DFT results

Within rev-vdW-DF2//r2SCAN+rVV10, the etch step *ReCl3 + *Cl → ReCl4(g) (the Re is an adatom, and takes Cl from the terrace) on Re(0001) with a terrace Cl coverage of 1.0 nm⁻² (1.05 nm² cell) (remark: not checked against measurements) is found to have a reaction energy to the adsorbed products, before desorption of 0.53 eV.
H$_{2}$O$_{2}$* → OOH* + H* on Cu(111) was studied in RPBE//rev-vdW-DF2 (remark: not checked against measurements), where its energy of reaction with all species adsorbed separately equals 0.23 eV.
The reaction [C5H7O2]* + Hf(NMe2)4 → NMe2* + [C5H7O2]Hf(NMe2)3* (Hf(NMe2)4 = tetrakis(dimethylamido)hafnium) at a full inhibitor layer of acetylacetone (enol) (bound by Hacac + OH* → C5H7O2* + H2O; 2.8 per nm²) on wurtzite-structure (B4) CoO(0001) with 5.7 bridging OH per nm², standing in for the native oxide of cobalt (1.40 nm² cell) was studied in r2SCAN+rVV10 (remark: not checked against measurements; a surface atom is drawn up, over an unknown barrier; other bonds change too), where its ΔE$_{rxn}$ (separated reactants → adsorbed products) equals 0.43 eV.
Within HSE06-D3(BJ)//r2SCAN+rVV10, the reaction NH2* + HexSH → C6H13S* + NH3 (HexSH = hexanethiol) on NH$_{2}$/NH-terminated amorphous Si$_{3}$N$_{4}$ (4.3 NH$_{2}$/nm², 4.3 NH/nm²) (1.16 nm² cell) (remark: not checked against measurements; its edge-sharing tetrahedra may be unusually reactive; one patch of a glass that a learned potential made; the gaseous product is hardly bound there; the slab has a lower form) is found to have a ΔE$_{rxn}$ (separated reactants → adsorbed products) of -0.29 eV.
the dissociation of adsorbed MoF into adsorbed Mo and F on Si-terminated hexagonal MoSi$_{2}$(10$\bar{1}$1) was studied in rev-vdW-DF2 (remark: this method puts whole depositions too far uphill), where its energy of reaction with all species adsorbed separately equals 0.63 eV.
Within optB88-vdW//rev-vdW-DF2, the reaction Al(CH3CH(CH2)CH3)2(hfac)* → Al(CH3CH(CH2)CH3)2* + hfac* on Al-terminated θ-CuAl2(001) (hfac: hexafluoroacetylacetonate) (remark: this method puts whole depositions too far uphill; the surface itself rearranges) is found to have an energy of reaction with all species adsorbed separately of 0.13 eV.
the reaction AlH2F* → AlH2* + F* on Al/Rh-terminated RhAl(110) was studied in RPBE//rev-vdW-DF2 (remark: this method puts whole depositions too far uphill), where its energy of reaction with all species adsorbed separately equals 1.21 eV.
Within RPBE//rev-vdW-DF2, the surface reaction CH$_{3}$C(O)CHCHCHC(ads) + O(ads) → CH$_{2}$C(O)CHCHCHC(ads) + OH(ads) on Rh(211) (remark: not checked against measurements) is found to have an energy of reaction with all species adsorbed separately of 0.21 eV.
The reaction SiH3Me → SiH2Me* + H* (opening one of the surface's Si-Si bonds; SiH3Me = methylsilane) on H–Si(110) (every top-layer Si singly H-terminated) (1.25 nm² cell) was studied in optB88-vdW//r2SCAN+rVV10 (remark: not checked against measurements), where its ΔE$_{rxn}$ (separated reactants → adsorbed products) equals 0.79 eV.
the reaction Ru(chd)* → Ru* + chd* on Ru(0001) precovered with 1.9 C6H6 per nm² (1.59 nm² cell, chd: 1,3-cyclohexadiene) was studied in rev-vdW-DF2 (remark: this method puts whole depositions too far uphill), where its energy of reaction with all species adsorbed separately equals 0.37 eV.
Within optB88-vdW//rev-vdW-DF2, the reaction CF3CHO* → CF3CO* + H* on Ir(211) (remark: not checked against measurements) is found to have an energy of reaction with all species adsorbed separately of -0.49 eV.
The reaction Br* + H* → HBr(g) (recombinative desorption) at neighbouring atoms of two dimers in one row (Ge-Br and Ge-H) on H-terminated Ge(001)-(2×1) except at the reaction site (2.56 nm² cell) was studied in rev-vdW-DF2//r2SCAN+rVV10 (remark: not checked against measurements), where its ΔE$_{rxn}$ (separated products) equals 2.10 eV.
The reaction PH2(tBu) → PH(tBu)* + H* (PH2(tBu) = (tert-butyl)phosphine) on bare Si0.5Ge0.5(100), with buckled dimers (p(2×2)) (1.22 nm² cell) was studied in r2SCAN+rVV10 (remark: not checked against measurements; one random arrangement of the alloy), where its ΔE$_{rxn}$ (separated reactants → adsorbed products) equals -2.02 eV.
Within optB88-vdW//r2SCAN+rVV10, the reaction Mo(C6H6)2 → Mo(C6H6)* + C6H6* at a full inhibitor layer of butanethiol (bound by BuSH → C4H9* + S* + ½ H2; 2.7 per nm²) on clean tungsten (110) surface (1.48 nm² cell) (remark: not checked against measurements; a spectator ligand has slipped on or left its metal; a structure isn't fully relaxed; the inhibitors move aside, over an unknown barrier) is found to have a ΔE$_{rxn}$ (separated reactants → adsorbed products) of -1.52 eV.
The reaction Si-O + NH3 → Si-NH2 + H-O of one molecule with one Si-O bond in amorphous Si-O-C network in which 9% of the atoms are C and none are H (model stoichiometry Si$_{42}$C$_{10}$O$_{64}$) (at one 1.66 Å bond picked as typical, with the attacked Si bonded to 3 O and 1 C, and the leaving O to 2 Si at an angle of 129° to the bond) was studied in r2SCAN+rVV10 (remark: this method missed its lab check on reaction energies; the glass is a bond-switching model), where its energy of reaction from the separated gas molecule and glass, negative when energetically favored equals 0.96 eV.
Within optB88-vdW//rev-vdW-DF2, SiHN(CH$_{3}$)$_{2}$* dissociation to N(CH$_{3}$)$_{2}$* and SiH* on the silicon-terminated (021) surface of C49-phase TiSi$_{2}$ (a < c < b setting) (remark: not checked against measurements) is found to have an energy of reaction with all species adsorbed separately of -0.40 eV.
Within HSE06-D3(BJ)//r2SCAN+rVV10, the reaction [C2H3O2]* + Ru(dmpd)2 → dmpd* + [C2H3O2]Ru(dmpd) (Ru(dmpd)2 = bis(2,4-dimethylpentadienyl)ruthenium) at a full inhibitor layer of acetic acid (bound by AcOH + OH* → C2H3O2* + H2O; 0.7 per nm²) on SiOCH model surface of methylated a-SiO$_{2}$ (2.8 Si-CH$_{3}$/nm², 1.4 OH/nm²) (1.45 nm² cell) (remark: not checked against measurements; one patch of a glass that a learned potential made; the by-product is still bonded; the slab may have a lower form) is found to have an E$_{rxn}$ (isolated reactants to intermediate, byproduct retained) of 1.18 eV.
Within PBE0-D3(BJ) on r2SCAN+rVV10 geometries, the reaction Si-CH3 + H2O → Si-OH + CH4 of one molecule with one Si-CH3 bond in amorphous carbon-doped silicon oxide (SiCOH) with a methyl/Si molar ratio of two thirds (represented by Si$_{27}$C$_{18}$O$_{45}$H$_{54}$) (at one 1.84 Å bond picked as typical, with the attacked Si bonded to 3 O and 1 C, and the leaving C to 3 H and 1 Si at angles of 109°, 110° and 113° to the bond) (remark: the same calculation in r2SCAN+rVV10 missed its lab check on reaction energies; the glass is a bond-switching model) is found to have a ΔE$_{rxn}$ (vs. free molecule + empty glass, by-product removed to the gas phase, negative = favourable) of -1.05 eV.
*Mo(NH)F$_{4}$ → *Mo(HF)NF$_{3}$ on β-Mo$_{2}$N(001) (Mo/N termination) was studied in r2SCAN+rVV10//rev-vdW-DF2 (remark: this method puts whole depositions too far uphill), where its energy of reaction with all species adsorbed separately equals 1.16 eV.
Within optB88-vdW//rev-vdW-DF2, the reaction SiF2* → SiF* + F* on Mo(110) precovered with 10.7 O per nm² (1.12 nm² cell) (remark: not checked against measurements; the layer rearranges into a higher form than its reference, and a lower one may exist; the layer has a lower arrangement that the search missed) is found to have an energy of reaction with all species adsorbed separately of -0.30 eV.
Within RPBE//rev-vdW-DF2, decomposition of surface-bound CH$_{3}$CHCHC to CH$_{2}$CHCHC* and H* on Ru/Si-terminated CsCl-type RuSi (110) (remark: not checked against measurements) is found to have an energy of reaction with all species adsorbed separately of 0.66 eV.
The reaction O-[C3H9Si]* + Hf(NMe2)4 → O-Hf(NMe2)3* + [C3H9Si]NMe2 (Hf(NMe2)4 = tetrakis(dimethylamido)hafnium) at a full inhibitor layer of (dimethylamino)trimethylsilane (bound by SiMe3(NMe2) + H* → SiC3H9* + C2H7N; 2.7 per nm²), less one molecule per cell, on amorphous MoO$_{3}$ with an OH density of 4.1 nm⁻², as a model of native Mo oxide (1.46 nm² cell) was studied in HSE06-D3(BJ)//r2SCAN+rVV10 (remark: not checked against measurements; a structure isn't fully relaxed; its electronic state is in doubt; may be too low, as electrons probably enter the slab's coarsely sampled conduction band; one patch of a glass that a learned potential made), where its overall reaction energy, separated reactants to separated products equals -0.10 eV.
The reaction [C2H3O2]* + WCl5 → Cl* + [C2H3O2]WCl4* at a full inhibitor layer of acetic acid (bound by AcOH + OH* → C2H3O2* + H2O; 5.4 per nm²) on amorphous Al$_{2}$O$_{3}$ with 7.2 OH/nm² (1.11 nm² cell) was studied in r2SCAN+rVV10 (remark: not checked against measurements; one patch of a glass that a learned potential made; other bonds change too; the reference layer relaxed to a lower form; the slab has a lower form), where its ΔE$_{rxn}$ (separated reactants → adsorbed products) equals -0.43 eV.
Within optB88-vdW//r2SCAN+rVV10, the reaction OH* + BuSH → SBu* + H2O (BuSH = butanethiol) on (0001)-oriented wurtzite ZnO with a hydroxyl-terminated surface carrying 5.6 bridged OH groups/nm² (1.08 nm² cell) (remark: not checked against measurements; the polar slab has an unscreened field) is found to have a ΔE$_{rxn}$ (separated reactants → adsorbed products) of -1.94 eV, an overall reaction energy, separated reactants to separated products of -0.72 eV, a reaction energy from the separated reactants to the separated products, with the surface annealed of -0.94 eV and an E$_{des}$ of the gaseous product of 1.22 eV.
Within HSE06-D3(BJ)//r2SCAN+rVV10, the reaction O-H* + Ru(EtCp)(dmpd) → O-Ru(EtCp)* + Hdmpd (Ru(EtCp)(dmpd) = (2,4-dimethylpentadienyl)(ethylcyclopentadienyl)ruthenium) on amorphous Ta$_{2}$O$_{5}$ with 4.7 OH/nm² (1.27 nm² cell) (remark: not checked against measurements; one patch of a glass that a learned potential made; the slab has a lower form) is found to have a ΔE$_{rxn}$ (separated reactants → adsorbed products) of -1.07 eV, an overall reaction energy, separated reactants to separated products of 0.79 eV, a reaction energy from the separated reactants to the separated products, with the surface annealed of -0.03 eV and an E$_{des}$ of the gaseous product of 1.86 eV.
Within optB88-vdW//rev-vdW-DF2, the reaction TiCpCl* → TiCl* + (Cp)* on N/Ti-terminated TiN(100) (remark: this method puts whole depositions too far uphill) is found to have an energy of reaction with all species adsorbed separately of 1.86 eV.
AlClF_ads → AlF_ads + Cl_ads on aluminum-terminated Al$_{3}$Ti(110) was studied in optB88-vdW//rev-vdW-DF2 (remark: this method puts whole depositions too far uphill), where its energy of reaction with all species adsorbed separately equals 0.47 eV.
Within r2SCAN+rVV10//rev-vdW-DF2, the carbon-depositing step CCN* → CN* + C* on silicon-terminated Mo$_{3}$Si(110) (remark: not checked against measurements) is found to have an energy of reaction with all species adsorbed separately of 1.06 eV.
Within RPBE//rev-vdW-DF2, SiHCl_ads → SiH_ads + Cl_ads on silicon-terminated CoSi$_{2}$(111) (remark: not checked against measurements) is found to have an energy of reaction with all species adsorbed separately of 0.05 eV.
The reaction OH* + PhCOOH → C7H5O2* + H2O (PhCOOH = benzoic acid) on amorphous HfO2 with 6.7 OH per nm² (1.19 nm² cell) was studied in optB88-vdW//r2SCAN+rVV10 (remark: not checked against measurements; one patch of a glass that a learned potential made; other bonds change too), where its overall reaction energy, separated reactants to separated products equals 0.04 eV and its E$_{des}$ of the gaseous product equals 1.65 eV.
NiCl$_{2}$_ads → NiCl_ads + Cl_ads on silicon-terminated NiSi$_{2}$(111) was studied in rev-vdW-DF2 (remark: this method puts whole depositions too far uphill), where its energy of reaction with all species adsorbed separately equals -0.89 eV.
Within RPBE//rev-vdW-DF2, the reaction SiHI3* → SiHI2* + I* on Si-terminated ZrSi2(021) (axes c < a < b) (remark: not checked against measurements) is found to have an energy of reaction with all species adsorbed separately of -1.94 eV.